{"formula": "Al1 Co2 Ir1", "case": "thin (110)-oriented layer, ~7 Å thick, outermost Al replaced by Ga", "xc": "PBEsol", "magnetic moment [μB per atom]": 0.22}
{"formula": "Sb1 Te1 U1", "sg": "P4/nmm", "case": "V(Sb)^×, supercell size: 24 atoms", "xc": "r²SCAN", "remark": "doubtful", "total spin moment m_s of the cell [Bohr magnetons]": 21.92}
{"formula": "Au2Sn", "sg": "I4/mmm", "case": "(110) surface, 13.1 Å film", "xc": "r²SCAN", "mean NN distance [Å]": 2.786, "vertical distance between the film's topmost and bottommost nuclei [Å]": 10.72, "minimum distance between any two atoms [Å]": 2.776}
{"formula": "Y2Au2SiGe", "sg": "Cm", "xc": "r²SCAN", "Debye characteristic temperature from elastic data [K]": 267.4}
{"formula": "CaMg2Cu4", "sg": "I4/mmm", "xc": "rVV10", "mean density of states in a window of roughly ±0.4 eV centred on E_F [states/eV per atom]": 0.381}
{"formula": "Co1 Ta5", "sg": "Cmmm", "case": "(010) face, 6.6 Å thick", "xc": "PET-OMat-S (machine-learned potential)", "surface energy σ [J m⁻²]": 2.52}
{"formula": "Ca2 Ru1 Zn3", "sg": "R-3m", "case": "La(Ca), on 1 of 8 sublattice sites", "xc": "SG4", "mean density of states in a window of roughly ±0.4 eV centred on E_F [states/eV per atom]": 0.541}
{"formula": "Co2 Cu1 Ta1", "sg": "P4/mmm", "xc": "r²SCAN", "a [Å]": 3.797, "lattice constant c [Å]": 3.342}